DFT results

formula, case, method, remark, "transition-state energy relative to that on the clean surface, both referenced to the gas phase [eV]"
the reaction HCOOH* → COOH* + H* on Ru(10-15) precovered with 1.8 (EtCp) per nm², 1.69 nm² cell, rev-vdW-DF2, this method missed its lab check on clean surfaces' barriers; the clean surface was searched harder than the layer; the saddle is mainly another motion than the bond's breaking; the clean surface's cell may differ in width; the clean surface's value is doubtful, -0.05